DFT results

Q: What does DFT-HSE06 give for Ta2Ti2Ir3Rh (Fmmm)?
A: The density of electronic states g(E) within roughly 0.2 eV on either side of the Fermi level is 0.665 states/eV per atom.

Q: What does DFT-r2SCAN give for ZnAsP (Cm)?
A: The density of electronic states g(E) within roughly 0.2 eV on either side of the Fermi level is 0.325 states/eV per atom and the mean Fermi speed is 8.776 10⁵ m/s.

Task: estimate the r²SCAN+SOC result for Ag2Cu3Zn (P4/mmm).
Answer: density of electronic states g(E) within roughly 0.2 eV on either side of the Fermi level 0.282 states/eV per atom

Task: estimate the optPBE-vdW result for Ag3Ga (Pm-3m).
Answer: density of electronic states g(E) within roughly 0.2 eV on either side of the Fermi level 0.340 states/eV per atom and mean Fermi speed 10.57 10⁵ m/s

Task: estimate the DFT-PBEsol result for GaAl2N2P (P3m1) (-2.25% uniaxial strain along [11-20]).
Answer: density of electronic states g(E) within roughly 0.2 eV on either side of the Fermi level 0.114 states/eV per atom, elastic strain energy 3.846 meV per atom and σ (uniaxial, tension positive) -3.799 GPa

Task: estimate the DFT-HSE06 result for CrB-type NbB (+1.5% shear strain between [001] and [010]).
Answer: density of electronic states g(E) within roughly 0.2 eV on either side of the Fermi level 0.206 states/eV per atom, mean Fermi speed 6.533 10⁵ m/s, elastic strain energy 1.658 meV per atom and shear stress σs 3.153 GPa

Task: estimate the DFT-HSE06 result for LaPtNi (Imma).
Answer: density of electronic states g(E) within roughly 0.2 eV on either side of the Fermi level 0.342 states/eV per atom

Task: estimate the DFT-HSE06 result for SrLaAg2Ga2 (P-3m1) (remark: doubtful: it relaxed to a cell whose proportions differ from the given one's by over 8%).
Answer: density of electronic states g(E) within roughly 0.2 eV on either side of the Fermi level 0.676 states/eV per atom

Q: What does LDA (VWN) give for Hf3Se (Cmcm)?
A: The density of electronic states g(E) within roughly 0.2 eV on either side of the Fermi level is 0.628 states/eV per atom.

Q: What does OFR2 give for Ti2PdSb3 (P-4m2)?
A: The density of electronic states g(E) within roughly 0.2 eV on either side of the Fermi level is 0.681 states/eV per atom.

Task: estimate the r²SCAN-L result for SrAg4In (F-43m) (on the lattice of SrPt4In).
Answer: density of electronic states g(E) within roughly 0.2 eV on either side of the Fermi level 0.425 states/eV per atom

Q: What does SCAN+rVV10 give for TaTiC (Pmmn) (on the lattice of ZrTiC)?
A: The density of electronic states g(E) within roughly 0.2 eV on either side of the Fermi level is 0.590 states/eV per atom.